Simulation summary

HSE06 run on elemental silicon (Si), Al_Si–Zn_Si center, charge 0, spin 1/2, about Cs symmetry, nucleus: Zn with 3 Si at 2.32 to 2.39 Å and 1 Al at 2.88 Å, part of the defect, 2.39 Å from the atom with the most spin (remark: the cell is far too small for this state; the isotropic part lacks core polarization) finished: ⁶⁷Zn isotropic hyperfine interaction A_iso = -16.9 MHz, axial hyperfine parameter b(⁶⁷Zn) (where A∥ = a + 2b) = 8.47 MHz